Task: estimate the TM result for Ca3Mg3In2 [P-62m] (remark: doubtful: it includes the strain energy of another functional's geometry).
Answer: E_form -0.19 eV per atom

Task: estimate the r²SCAN+D4 result for S on the Te site (site 3 of 5) in Bi2Sb2SeTe5 [Cm] (1 out of 15).
Answer: computed largest eigenvalue gap in the neighborhood of the Fermi level 0.617 eV and computed occupied-unoccupied gap 0.617 eV

Task: estimate the LDA result for W on the Nb site in NbSi2 [P3112] (1 out of 9) (remark: doubtful: it includes the strain energy of another functional's geometry).
Answer: substitutional energy 0.77 eV

Task: estimate the SOGGA11-X result for neutral interstitial Ca in CaY2Se4 [P2/m] (28 atoms/cell).
Answer: maximum local spin moment 0.000 μB

Q: What does rMS-RPBEl give for the (100) face of SrCuNiP2 [I-4m2] (slab thickness = 8.0 Å) (remark: doubtful: it includes the strain energy of another functional's geometry)?
A: The surface energy γ is 0.90 J m⁻².

Task: estimate the optB86b-vdW result for Cd substituting for Ni in B2 NiAl [Pm-3m] (1 in 16).
Answer: electronic density of states near the Fermi level (within about 0.4 eV) 0.399 states/eV per atom

Task: estimate the PBEsol result for La4Cu4S7O [R3m].
Answer: density ρ 4.193 g/cm^3, average nearest-neighbor distance 2.204 angstrom, a-axis lattice constant 8.567 angstrom, cell parameter along the c axis 19.63 angstrom, avg. NN distance (O) 1.886 angstrom and avg. NN distance (S) 2.123 angstrom

Q: What does PBEsol give for a neutral Cu vacancy in Li3CuCl4 [R3m] (supercell size: 32 atoms, reference: pure elements)?
A: The energy of formation is -0.09 eV.

Q: What does PET-OMat-S (machine-learned potential) give for Mg3Se2Te [Cc]?
A: The bulk modulus K is 40 GPa.

Q: What does r2SCAN give for Pt3Ag2 [P-3m1]?
A: The E_form is -0.04 eV per atom.

Task: estimate the PBEsol+DMFT result for the (001) face of Ni8Te [I4/mmm] (slab thickness = 5.4 Å).
Answer: maximum PM-phase persistent d-shell moment 0.539 μB, maximum equal-time d-shell moment 1.028 μB and ratio of the quasiparticle effective mass to the band mass 3.149

Q: What does LDA give for the (311) face of Cu3Au-type VIr3 (slab thickness = 3.4 Å) (remark: doubtful: it includes the strain energy of another functional's geometry)?
A: The surface energy γ is 3.99 J m⁻².